Calculated properties

[HISS] C [Fd-3m], Cd on C's site, net spin 1 μB at charge -1 and 0 μB at charge -2 (remark: such values missed their lab check): reorganization energy in charge state -1, from the optimized geometry of charge state -2 = 0.12 eV, Huang–Rhys factor S for relaxation in charge state -1 from the geometry of charge state -2 = 1.9, effective vibrational energy ħΩ of the charge -1 state along the -1/-2 configuration coordinate = 60 meV, reorganization energy in charge state -2, from the optimized geometry of charge state -1 = 0.12 eV, Huang–Rhys factor S for relaxation in charge state -2 from the geometry of charge state -1 = 1.9, effective vibrational energy ħΩ of the charge -2 state along the -1/-2 configuration coordinate = 61 meV
[r2SCAN] 4H-carborundum, vanadium-on-Si substitution neighboring a C vacancy, C_h plus Si_h, net spin 0 μB at charge -1, 1 μB at charge -2, metastable at charge -2 (remark: such values missed their lab check): reorganization energy in charge state -1, from the optimized geometry of charge state -2 = 0.30 eV, Huang–Rhys factor S for relaxation in charge state -1 from the geometry of charge state -2 = 4.6, effective vibrational energy ħΩ of the charge -1 state along the -1/-2 configuration coordinate = 54 meV, reorganization energy in charge state -2, from the optimized geometry of charge state -1 = 0.28 eV, Huang–Rhys factor S for relaxation in charge state -2 from the geometry of charge state -1 = 4.4, effective vibrational energy ħΩ of the charge -2 state along the -1/-2 configuration coordinate = 51 meV
[HSE06] cadmium(II) telluride (CdTe), Ge-on-Cd substitution, net spin moment: 0 μB for charge +2, 1 μB for charge +1 (remark: such values missed their lab check): reorganization energy in charge state +2, from the optimized geometry of charge state +1 = 0.37 eV, Huang–Rhys factor S for relaxation in charge state +2 from the geometry of charge state +1 = 26, effective vibrational energy ħΩ of the charge +2 state along the +2/+1 configuration coordinate = 14 meV, reorganization energy in charge state +1, from the optimized geometry of charge state +2 = 0.39 eV, Huang–Rhys factor S for relaxation in charge state +1 from the geometry of charge state +2 = 29, effective vibrational energy ħΩ of the charge +1 state along the +2/+1 configuration coordinate = 13 meV
[DD-r²SCAN] elemental silicon (Si), substitutional Au impurity neighboring O in an interstitial position, net spin moment: 1 μB for charge 0, 0 μB for charge -1 (remark: such values missed their lab check): reorganization energy in charge state 0, from the optimized geometry of charge state -1 = 0.12 eV, Huang–Rhys factor S for relaxation in charge state 0 from the geometry of charge state -1 = 6.6, effective vibrational energy ħΩ of the charge 0 state along the 0/-1 configuration coordinate = 19 meV, reorganization energy in charge state -1, from the optimized geometry of charge state 0 = 0.12 eV, Huang–Rhys factor S for relaxation in charge state -1 from the geometry of charge state 0 = 6.5, effective vibrational energy ħΩ of the charge -1 state along the 0/-1 configuration coordinate = 18 meV
[r2SCAN] baddeleyite-type hafnium(IV) oxide, Ca-on-Hf substitution neighboring F in an interstitial position, total spin moment of 1 μB in the -2 charge state and 0 μB in the -3 charge state, with a metastable structure in the -3 charge state (remark: one charge is never the lowest (negative U); from an extrapolated curve; such values missed their lab check): reorganization energy in charge state -2, from the optimized geometry of charge state -3 = 1.31 eV, Huang–Rhys factor S for relaxation in charge state -2 from the geometry of charge state -3 = 37
[HSE06] wurtzite GaN [P63mc], Zn on Ga's site next to a vacancy of N, net spin 1 μB at charge +1 and 0 μB at charge 0 (remark: one charge is never the lowest (negative U); such values missed their lab check): reorganization energy in charge state +1, from the optimized geometry of charge state 0 = 0.84 eV, Huang–Rhys factor S for relaxation in charge state +1 from the geometry of charge state 0 = 35, effective vibrational energy ħΩ of the charge +1 state along the +1/0 configuration coordinate = 21 meV, reorganization energy in charge state 0, from the optimized geometry of charge state +1 = 0.96 eV, Huang–Rhys factor S for relaxation in charge state 0 from the geometry of charge state +1 = 35, effective vibrational energy ħΩ of the charge 0 state along the +1/0 configuration coordinate = 24 meV
[DD-r²SCAN] alpha-aluminum(III) oxide [R-3c], Mo in an interstitial position, net spin moment: 2 μB for charge +4, 3 μB for charge +3 (remark: the same atoms are lower as another defect; an unsure charge correction; such values missed their lab check): reorganization energy in charge state +4, from the optimized geometry of charge state +3 = 1.20 eV, Huang–Rhys factor S for relaxation in charge state +4 from the geometry of charge state +3 = 13, effective vibrational energy ħΩ of the charge +4 state along the +4/+3 configuration coordinate = 82 meV, reorganization energy in charge state +3, from the optimized geometry of charge state +4 = 1.24 eV, Huang–Rhys factor S for relaxation in charge state +3 from the geometry of charge state +4 = 14, effective vibrational energy ħΩ of the charge +3 state along the +4/+3 configuration coordinate = 83 meV
[DD-r²SCAN] magnesium monoxide (MgO), Mn-on-Mg substitution, net spin moment: 4 μB for charge +1, 5 μB for charge 0 (remark: such values missed their lab check): reorganization energy in charge state +1, from the optimized geometry of charge state 0 = 1.71 eV, Huang–Rhys factor S for relaxation in charge state +1 from the geometry of charge state 0 = 24, effective vibrational energy ħΩ of the charge +1 state along the +1/0 configuration coordinate = 67 meV, reorganization energy in charge state 0, from the optimized geometry of charge state +1 = 1.94 eV, Huang–Rhys factor S for relaxation in charge state 0 from the geometry of charge state +1 = 28, effective vibrational energy ħΩ of the charge 0 state along the +1/0 configuration coordinate = 66 meV
[HSE06] A-type lanthanum sesquioxide, Bi-on-La substitution, total spin moment of 0 μB in the 0 charge state and 1 μB in the -1 charge state, with a metastable structure in the 0 charge state (remark: one charge is never the lowest (negative U); such values missed their lab check): reorganization energy in charge state 0, from the optimized geometry of charge state -1 = 1.43 eV, Huang–Rhys factor S for relaxation in charge state 0 from the geometry of charge state -1 = 61, effective vibrational energy ħΩ of the charge 0 state along the 0/-1 configuration coordinate = 20 meV, effective vibrational energy ħΩ of the charge -1 state along the 0/-1 configuration coordinate = 21 meV
[HSE06] aluminium nitride (AlN), aluminum–nitrogen divacancy, total spin moment of 1 μB in the +1 charge state and 0 μB in the 0 charge state, with a metastable structure in the 0 charge state (remark: such values missed their lab check): reorganization energy in charge state +1, from the optimized geometry of charge state 0 = 0.69 eV, Huang–Rhys factor S for relaxation in charge state +1 from the geometry of charge state 0 = 11, effective vibrational energy ħΩ of the charge +1 state along the +1/0 configuration coordinate = 55 meV, reorganization energy in charge state 0, from the optimized geometry of charge state +1 = 0.81 eV, Huang–Rhys factor S for relaxation in charge state 0 from the geometry of charge state +1 = 12, effective vibrational energy ħΩ of the charge 0 state along the +1/0 configuration coordinate = 60 meV
[HSE06] gallium monoarsenide (GaAs), Se-on-As substitution neighboring an As vacancy, net spin moment: 1 μB for charge +1, 0 μB for charge 0 (remark: one charge is never the lowest (negative U); such values missed their lab check): reorganization energy in charge state 0, from the optimized geometry of charge state +1 = 0.39 eV
[HSE06] zinc monoxide (ZnO), N-on-O substitution neighboring a Zn vacancy, total spin moment of 2 μB in the +1 charge state and 1 μB in the 0 charge state, with a metastable structure in the +1 charge state (remark: one charge is never the lowest (negative U); from an extrapolated curve; such values missed their lab check): reorganization energy in charge state 0, from the optimized geometry of charge state +1 = 1.49 eV, Huang–Rhys factor S for relaxation in charge state 0 from the geometry of charge state +1 = 42
[HISS] β-trisilicon tetranitride, Al-on-Si substitution neighboring an O-on-N substitution, N site surrounded by 3 Si atoms averaging 1.73 Å away, m_tot(q = 0) = 0 μB, m_tot(q = -1) = 1 μB (remark: one charge is never the lowest (negative U); such values missed their lab check): reorganization energy in charge state 0, from the optimized geometry of charge state -1 = 3.57 eV
[HISS] β-gallium sesquioxide [C2/m], P-on-O substitution, O site surrounded by 4 Ga atoms averaging 2.01 Å away, m_tot(q = +4) = 1 μB, m_tot(q = +3) = 0 μB (remark: it has rearranged away from the named sites; one charge is never the lowest (negative U); the same atoms are lower as another defect; an unsure charge correction; such values missed their lab check): reorganization energy in charge state +4, from the optimized geometry of charge state +3 = 1.42 eV, reorganization energy in charge state +3, from the optimized geometry of charge state +4 = 2.06 eV
[HISS] hafnium zirconate (HfZrO₄) [Pc], F-on-O substitution neighboring H in an interstitial position, on the O sublattice with 1 Hf and 2 Zr neighbours, average bond length 2.11 Å, total magnetization 1 μB for q = +1 and 0 μB for q = 0, in a metastable structure at q = 0 (remark: one charge is never the lowest (negative U); from an extrapolated curve; such values missed their lab check): reorganization energy in charge state 0, from the optimized geometry of charge state +1 = 1.39 eV, Huang–Rhys factor S for relaxation in charge state 0 from the geometry of charge state +1 = 44
[r2SCAN] alpha-quartz SiO2 [P3221], C on O's site next to interstitial Cu, net spin 1 μB at charge -2 and 0 μB at charge -3, in a metastable form at charge -2 (remark: one charge is never the lowest (negative U); an unsure charge correction; such values missed their lab check): reorganization energy in charge state -2, from the optimized geometry of charge state -3 = 0.84 eV, Huang–Rhys factor S for relaxation in charge state -2 from the geometry of charge state -3 = 15, effective vibrational energy ħΩ of the charge -2 state along the -2/-3 configuration coordinate = 43 meV, reorganization energy in charge state -3, from the optimized geometry of charge state -2 = 1.17 eV, Huang–Rhys factor S for relaxation in charge state -3 from the geometry of charge state -2 = 21, effective vibrational energy ħΩ of the charge -3 state along the -2/-3 configuration coordinate = 47 meV
[DD-r²SCAN] alpha-beryllium monoxide, O vacancy, net spin moment: 0 μB for charge +2, 1 μB for charge +1 (remark: such values missed their lab check): reorganization energy in charge state +2, from the optimized geometry of charge state +1 = 2.09 eV, Huang–Rhys factor S for relaxation in charge state +2 from the geometry of charge state +1 = 30, effective vibrational energy ħΩ of the charge +2 state along the +2/+1 configuration coordinate = 63 meV, reorganization energy in charge state +1, from the optimized geometry of charge state +2 = 2.07 eV, Huang–Rhys factor S for relaxation in charge state +1 from the geometry of charge state +2 = 26, effective vibrational energy ħΩ of the charge +1 state along the +2/+1 configuration coordinate = 73 meV
[r2SCAN] anatase titanium(IV) oxide, Mg-on-Ti substitution, net spin moment: 2 μB for charge +2, 1 μB for charge +1 (remark: the same atoms are lower as another defect; one charge would lose its carrier to a band; from an extrapolated curve; such values missed their lab check): reorganization energy in charge state +2, from the optimized geometry of charge state +1 = 0.81 eV, Huang–Rhys factor S for relaxation in charge state +2 from the geometry of charge state +1 = 20
[r2SCAN] monoclinic zirconium(IV) oxide [P2₁/c], C in an interstitial position, net spin moment: 1 μB for charge +1, 0 μB for charge 0 (remark: one charge is never the lowest (negative U); such values missed their lab check): reorganization energy in charge state +1, from the optimized geometry of charge state 0 = 1.31 eV, Huang–Rhys factor S for relaxation in charge state +1 from the geometry of charge state 0 = 26, effective vibrational energy ħΩ of the charge +1 state along the +1/0 configuration coordinate = 45 meV, reorganization energy in charge state 0, from the optimized geometry of charge state +1 = 1.23 eV, Huang–Rhys factor S for relaxation in charge state 0 from the geometry of charge state +1 = 21, effective vibrational energy ħΩ of the charge 0 state along the +1/0 configuration coordinate = 53 meV
[HISS] indium gallium zinc oxide (InGaZnO₄) [P2/m], Sn-on-In substitution neighboring a Zn vacancy, cation-ordered structure, In site coordinated by 6 O, average distance 2.19 Å, total magnetic moment 1 μB for q = 0 and 0 μB for q = -1 (remark: one charge is never the lowest (negative U); such values missed their lab check): reorganization energy in charge state 0, from the optimized geometry of charge state -1 = 1.39 eV, Huang–Rhys factor S for relaxation in charge state 0 from the geometry of charge state -1 = 53, effective vibrational energy ħΩ of the charge 0 state along the 0/-1 configuration coordinate = 23 meV, reorganization energy in charge state -1, from the optimized geometry of charge state 0 = 1.61 eV, Huang–Rhys factor S for relaxation in charge state -1 from the geometry of charge state 0 = 46, effective vibrational energy ħΩ of the charge -1 state along the 0/-1 configuration coordinate = 32 meV
[DD-r²SCAN] cubic yttrium sesquioxide [Ia-3], F-on-O substitution, net spin moment: 0 μB for charge +1, 1 μB for charge 0 (remark: from an extrapolated curve; such values missed their lab check): reorganization energy in charge state 0, from the optimized geometry of charge state +1 = 1.29 eV, Huang–Rhys factor S for relaxation in charge state 0 from the geometry of charge state +1 = 34
[DD-RSH-CAM] In₃AlAs₄ (indium aluminum arsenide) [P-43m], Pd-on-Al substitution, alloy with an ordered atomic arrangement (remark: unreliable, as a larger cell changes the relaxation energy greatly): relaxation energy for hole capture in charge state -1 = 0.16 eV, mean phonon energy Eph for capture of a hole by the -1 charge state = 15 meV
[HISS] diamond-cubic Ge [Fd-3m], As on Ge's site next to Bi on Ge's site, net spin 0 μB at charge +2 and 1 μB at charge +1 (remark: one charge is never the lowest (negative U); the pair isn't bound at some charges; from an extrapolated curve; such values missed their lab check): reorganization energy in charge state +1, from the optimized geometry of charge state +2 = 0.11 eV, Huang–Rhys factor S for relaxation in charge state +1 from the geometry of charge state +2 = 10